First-principles data

Q: What does DFT-LDA give for a neutral Ir vacancy (site 3 of 3) in Ti6WIr5 in Cmmm (36-atom cell, from the pure elements) (remark: doubtful: it includes the strain energy of another functional's geometry)?
A: The defect formation energy is 2.14 eV.

Q: What does rVV10 give for neutral V<sub>S</sub> (site 2 of 4) in TaTi<sub>2</sub>SnS<sub>8</sub> in C2/m, no. 12 (pure-element reservoirs, 24-atom supercell)?
A: The defect formation energy is 2.58 eV.

Q: What does HSE give for Ca<sub>2</sub>Pd<sub>6</sub>Ga in C2/m, no. 12?
A: The volume is 18.2 Å³ per atom.

Q: What does HSE give for the (110) surface plane of TiTa<sub>2</sub>Ru<sub>4</sub>Al in P4/mmm, no. 123 (8.7-Å-thick slab)?
A: The calculated band gap is 0.00 eV.

Q: What does GGA-PBEsol give for the (110) surface plane of Mo<sub>3</sub>Cr<sub>4</sub> in I4/mmm, no. 139 (6.3-Å-thick slab)?
A: The density of states within about 0.2 eV of the Fermi level is 0.988 states/eV per atom.

Task: estimate the r²SCAN result for neutral V<sub>Pd</sub> (site 1 of 4) in Ta<sub>2</sub>Pd<sub>9</sub>Au in P4/mmm, no. 123 (pure-element reservoirs, 24-atom supercell) (remark: doubtful).
Answer: defect formation energy 1.36 eV

Q: What does HSEsol give for Mn<sub>Ru</sub> in rutile-type ruthenium dioxide (1/8 substitution)?
A: The spin polarisation near the Fermi level is 22.87 % and the largest spin moment on one atom is 2.747 μB.

Task: estimate the OFR2 result for W<sub>2</sub>Pt<sub>6</sub>CuAg<sub>3</sub> in I4mm, no. 107 (remark: doubtful: it includes the strain energy of another functional's geometry).
Answer: energy of mixing from WPt3Cu2 and WPt3Ag2 in the P4/mmm structure 16.05 meV/atom

Task: estimate the DFT-LDA result for ordered Sr<sub>0.5</sub>Ca<sub>0.5</sub>UO<sub>4</sub> in P2/m, no. 10.
Answer: calculated band gap 2.04 eV

Q: What does r²SCAN give for a neutral In-on-P antisite (site 1 of 3) in InGa5P6 in P-4m2 (24-atom cell) (remark: doubtful: the moment doesn't fit the electron count, so bands are partly filled on this k-mesh)?
A: The net spin moment of the cell is 0.500 μB and the largest spin moment on one atom is 0.097 μB.

Q: What does DD-RSH-CAM give for Zr<sub>Cu</sub> in chalcopyrite copper gallium sulfide in I-42d, no. 122 (1/8 substitution)?
A: The calculated widest gap near the Fermi level is 1.847 eV, the calculated gap between filled and empty levels is 0.000 eV and the largest spin moment on one atom is 0.608 μB.
Experimentally, undoped CuGaS2 (chalcopyrite, I-42d) has a band gap of 2.5 eV.

Q: What does r²SCAN give for Fe<sub>Cu</sub> (site 2 of 2) in BaCu<sub>3</sub>O<sub>4</sub> in Cmmm, no. 65 (1/12 substitution) (remark: doubtful: it includes the strain energy of another functional's geometry)?
A: The substitution energy is -2.41 eV.

Task: estimate the DFT-LDA result for the (001) surface of scheelite-type CaMoO4 in I41/a (8.5 Å film).
Answer: electron affinity 4.45 eV

Task: estimate the HISS result for an ultrathin sheet of ordered ReS₀.₅SeTe₀.₅ in P1̄ (1 layer).
Answer: ionization potential 5.80 eV

Task: estimate the vdW-DF-cx result for Rb2CrCl4 in I4/mmm.
Answer: energy of formation -1.83 eV per atom

Q: What does r²SCAN give for W<sub>Hf</sub> in Hf<sub>3</sub>VC<sub>4</sub> in Pm-3m, no. 221 (1/12 substitution)?
A: The lattice constant a is 4.520 Å, the mean distance from the doped site to its 6 nearest neighbours is 2.195 Å and the change in volume per atom is -1.267 %.

Q: What does r²SCAN give for neutral Pt<sub>Mg</sub> in MgYPt<sub>6</sub> in P4/mmm, no. 123 (calculated in a cell of 32 atoms)?
A: The mean outward shift of the defect site's first shell of neighbours is -0.004 Å and the largest shift of a host atom is 0.028 Å.

Task: estimate the r²SCAN result for Bi substituting for Sn in Au3In3Sn in R-3 (1 in 4).
Answer: lattice constant a 8.273 Å, lattice constant c 17.36 Å, mean distance from the doped site to its 6 nearest neighbours 3.029 Å and change in volume per atom 1.273 %

Task: estimate the r²SCAN result for neutral V<sub>Cd</sub> in Pb<sub>2</sub>CdS<sub>3</sub> in P-3m1, no. 164 (calculated in a cell of 24 atoms).
Answer: calculated widest gap near the Fermi level 0.872 eV and calculated gap between filled and empty levels 0.000 eV

Task: estimate the r²SCAN result for Hf<sub>Mg</sub> in rock-salt magnesium selenide (1/16 substitution).
Answer: substitution energy 2.47 eV

Task: estimate the HSE result for the (10-10) surface of NiAgCu4 in P-3m1 (4.5 Å film) (remark: doubtful).
Answer: work function 4.24 eV

Task: estimate the r²SCAN result for AgCuGa<sub>2</sub>Se<sub>2</sub>Te<sub>2</sub> in C2, no. 5.
Answer: lattice constant a 8.430 Å, lattice constant b 11.62 Å and lattice constant c 5.944 Å

Task: estimate the r²SCAN result for neutral Te<sub>i</sub> in MgCd<sub>5</sub>Te<sub>6</sub> in R3, no. 146 (calculated in a cell of 24 atoms).
Answer: largest shift of a host atom 1.686 Å

Task: estimate the HSE result for neutral V<sub>Pd</sub> (site 3 of 5) in NbPd<sub>14</sub>Ag in P4/mmm, no. 123 (calculated in a cell of 32 atoms).
Answer: density of states within about 0.4 eV of the Fermi level 0.716 states/eV per atom